Computed values

We ran r2SCAN+rVV10 on Sr19In8N7 (strontium indium nitride) (space group Fm-3m) and found that its net moment is 0.00 μB/atom.
When cubic BAs (space group F-43m) is calculated with HSE06, the theoretical least direct gap is 4.11 eV. In the lab, it shows a smallest direct gap of 4.12 eV (298 K, ellipsometry).
When the (110) face of ZrNb2Al4 intermetallic (space group I4/mmm) is calculated with r²SCAN, the surface energy is 2.07 J/m2.
When the (131) face of Zr2HgIn3 intermetallic (space group Cmmm) is calculated with r²SCAN, the work function is 4.20 eV.
We ran r²SCAN on Cu2TiS4 (copper titanium sulfide) (space group Imma) and found that its volume is 17.8 Å³/atom.
We ran r²SCAN on Hf4Mn2In5 intermetallic (space group Pbam) and found that its shear modulus is 56 GPa and its Young's modulus is 140 GPa.
We ran r²SCAN on L12 Pd3Cr and found that its net moment is 0.00 μB/atom.
We ran a hydrogen-like model (on r2SCAN+rVV10's band mass) on Ag on Ca's site in Ca4Bi2O (space group I4/mmm) (remark: a hydrogen-like estimate) and found that its defect's acceptor level, above the valence-band top is 0.01 eV and its defect's deepest level, from the nearer band edge is 0.01 eV.